DFT results

At the PBEsol (partly with r2SCAN force constants) + T-matrix and Boltzmann transport level, a Ru substitutional (Ru(Si)) in silicon (neutral charge state) (remark: the same calculation in r2SCAN missed its lab check; from a small supercell, whose images affect the defect strongly) shows a threshold defect concentration (lowering the lattice thermal conductivity at 300 K by 10%) of 4.5e+18 cm⁻³ and a threshold defect concentration (lowering the lattice thermal conductivity at 300 K by 50%) of 1e+20 cm⁻³.
At the r2SCAN + T-matrix and Boltzmann transport level, an Y substitutional (Y(Ge)) in germanium (charge state -1, off-center Y, free-carrier scattering neglected) (remark: this method missed its lab check on dopants that give free carriers; rough, as an atom is too loosely held to be harmonic) shows a threshold defect concentration (lowering the lattice thermal conductivity at 300 K by 10%) of 2.1e+18 cm⁻³ and a threshold defect concentration (lowering the lattice thermal conductivity at 300 K by 50%) of 4e+19 cm⁻³.
According to PBEsol (partly with r2SCAN force constants) + T-matrix and Boltzmann transport, a substitutional Au impurity at the Mg site (Au(Mg)) in magnesia (q = +1, 2 unpaired spins, without phonon-carrier scattering) (remark: the same calculation in r2SCAN missed its lab check on dopants that give free carriers; the defect's scattering is probably a little low; leaves out scattering by the defect's spin or reorientation) has a threshold defect concentration (lowering the lattice thermal conductivity at 300 K by 10%) of 1.7e+19 cm⁻³ and a threshold defect concentration (lowering the lattice thermal conductivity at 300 K by 50%) of 2.7e+20 cm⁻³.
At the HSE06 (partly with r2SCAN force constants) + T-matrix and Boltzmann transport level, Cu on C's site in 4H-SiC (P63mc) (4H polytype, quasi-cubic (k) C site, neutral, 3 unpaired electrons, averaged over directions) (remark: the same calculation in r2SCAN missed its lab check; leaves out scattering by the defect's spin or reorientation; from a small supercell, whose images affect the defect strongly) shows a threshold defect concentration (lowering the lattice thermal conductivity at 300 K by 10%) of 1.5e+18 cm⁻³ and a threshold defect concentration (lowering the lattice thermal conductivity at 300 K by 50%) of 4.4e+19 cm⁻³.
According to HSE06 (partly with r2SCAN force constants) + T-matrix and Boltzmann transport, a substitutional Cd impurity at the Ga site (Cd(Ga)) in gallium(III) arsenide (charge state -1, free-carrier scattering neglected) (remark: the same calculation in r2SCAN missed its lab check on dopants that give free carriers; the defect's scattering is probably a little low) has a threshold defect concentration (lowering the lattice thermal conductivity at 300 K by 10%) of 9.2e+18 cm⁻³ and a threshold defect concentration (lowering the lattice thermal conductivity at 300 K by 50%) of 2.4e+20 cm⁻³.
According to PBEsol (partly with r2SCAN force constants) + T-matrix and Boltzmann transport, H on N's site in wurtzite AlN (P63mc) (neutral, H relaxed off the site, like an interstitial beside a vacancy, averaged over directions) (remark: the same calculation in r2SCAN missed its lab check) has a threshold defect concentration (lowering the lattice thermal conductivity at 300 K by 10%) of 4.4e+18 cm⁻³ and a threshold defect concentration (lowering the lattice thermal conductivity at 300 K by 50%) of 5.9e+19 cm⁻³.
According to PBEsol (partly with r2SCAN force constants) + T-matrix and Boltzmann transport, a substitutional Mo impurity at the Al site (Mo(Al)) in alpha-aluminum oxide (charge q = 0, 2S = 3, direction-averaged) (remark: the same calculation in r2SCAN missed its lab check; leaves out scattering by the defect's spin or reorientation) has a threshold defect concentration (lowering the lattice thermal conductivity at 300 K by 10%) of 3.2e+19 cm⁻³ and a threshold defect concentration (lowering the lattice thermal conductivity at 300 K by 50%) of 5.8e+20 cm⁻³.
According to r2SCAN + T-matrix and Boltzmann transport, a substitutional Zr impurity at the In site (Zr(In)) in indium gallium zinc oxide (R3m, rhombohedral) (ordered structure, charge state +1, phonon-carrier scattering neglected, directionally averaged) (remark: this method missed its lab check on dopants that give free carriers; the defect's scattering is probably a little low; the change in the bonds probably reaches beyond the atoms calculated; the real, disordered material conducts heat much less well) has a threshold defect concentration (lowering the lattice thermal conductivity at 300 K by 10%) of 2.4e+20 cm⁻³.